B8Cr3W3 (P-1) by MACE-MPA-0 (machine-learned potential) -> polycrystalline shear modulus in the Voigt-Reuss-Hill approximation 178.5 GPa, aggregate Young's modulus Y (VRH) 444.1 GPa, highest zone-center phonon frequency of the computed cell 826.9 1/cm, enthalpy of mixing ΔH_mix from the Immm end members Cr3B4 and W3B4 26.21 meV atom⁻¹, Poisson's ratio (Hill) 0.244, vL (polycrystal) 7.068 km/s